First-principles data

ScIr₂Cd (space group Fm-3m), on the lattice of ScIr2In by DFT-LDA => calculated energy band gap 0.0 eV
LiVSe₂ (space group R3m), +0.75% biaxial strain in the (0001) plane by r2SCAN meta-GGA => calculated energy band gap 0.4 eV
ZnGeTe (space group P3m1), on the lattice of HgGeTe by HSE06 hybrid DFT => calculated energy band gap 0.0 eV
tetragonal barium molybdate(VI), +3% biaxial strain in the (001) plane by B3PW91 => calculated energy band gap 6.0 eV; vs observed: unstrained BaMoO4 (scheelite, I41/a): optical gap = 4.5 eV (powder, ball-milled 5 h at 500 rpm, crystallite size 24 nm, UV-Vis absorption)
SrAu₂Al₂ (space group P4/nmm) by HSE06 hybrid DFT => calculated energy band gap 0.0 eV
BiGa₂FeO₆ (space group R3) by GW (G0W0 from HSE06) (remark: not the ground state) => calculated energy band gap 3.6 eV
GdPdSn (space group P-62m) by r2SCAN meta-GGA => calculated energy band gap 0.0 eV
Ba2TiO4 (space group I4/mmm) by DD-RSH-CAM => calculated energy band gap 4.5 eV
Pt₂Pd₃Si₄ (space group P3m1), at 5 GPa by BEEF-vdW => calculated energy band gap 0.0 eV
Nb₆V (space group R-3), +1.5% biaxial strain in the (0001) plane by OFR2 => calculated energy band gap 0.0 eV
La₃IrNi₂Pb₃ (space group P-62m), -2.25% biaxial strain in the (0001) plane, other dimensions held by r2SCAN meta-GGA => calculated energy band gap 0.0 eV
Ta4CrW3N4 (space group I4mm), +3% biaxial strain in the (001) plane by HSE06 hybrid DFT => calculated energy band gap 0.0 eV
Pb3Sn3Se2Te4 (space group C2/m) by HSE06 hybrid DFT => calculated energy band gap 0.3 eV
LaYO3 (space group P-6m2), +0.8% biaxial strain in the (0001) plane by RS-DDH => calculated energy band gap 4.1 eV
In3Al4AsBi6 (space group R3m), +0.8% uniaxial strain along [0001] by GAM => calculated energy band gap 0.0 eV
La₃Fe₂O₃P₂ (space group I4/mmm), +3% shear strain between [100] and [001] by PBEsol+DMFT => calculated energy band gap 0.0 eV
Mo₅Ru₃Ni₂ (space group Cm), at 2.5 GPa by DFT-LDA => calculated energy band gap 0.0 eV
TiMoVO6 (space group P-31c) by DFT (PBEsol) => calculated energy band gap 0.0 eV
VFe₈ (space group I4/mmm), +1.5% biaxial strain in the (001) plane by DFT (PBEsol) (remark: doubtful) => calculated energy band gap 0.0 eV
In₅PAs₄ (space group Imm2), +2.25% biaxial strain in the (100) plane by revTPSS => calculated energy band gap 0.0 eV
CrTi₂HfN₄ (space group R3m), at 2 GPa by OFR2 => calculated energy band gap 0.0 eV
CaGaNO (space group Pca2₁) by r2SCAN meta-GGA => calculated energy band gap 2.3 eV
LaInS2 (space group R-3m), at 1.5 GPa by HSE06 hybrid DFT => calculated energy band gap 2.0 eV
Ca8Pd (space group Fm-3m) by HSE06 hybrid DFT => calculated energy band gap 0.0 eV
ScPtAuCu (space group Pmmm) by rMS-RPBEl => calculated energy band gap 0.0 eV
VS2H (space group R3m) by r2SCAN meta-GGA => calculated energy band gap 1.2 eV
Sr₃Bi₂Se₆ (space group R-3m) by HSE06+D3(BJ) => calculated energy band gap 1.3 eV
C10H12Br2CuN4O2 (space group P-1), at 2 GPa by Hartree-Fock => calculated energy band gap 10.0 eV
Sr₆ZnIn (space group Cmmm) by r2SCAN meta-GGA => calculated energy band gap 0.0 eV
Na₂GaI₃ (space group C2/m), Immm order by SCAN => calculated energy band gap 2.9 eV
C₂₀H₁₄N₂O₈ (space group P-1) by optPBE-vdW => calculated energy band gap 1.0 eV
Pb3ZrTi2O9 (space group P4/mmm), at 6 GPa by r2SCAN meta-GGA => calculated energy band gap 2.0 eV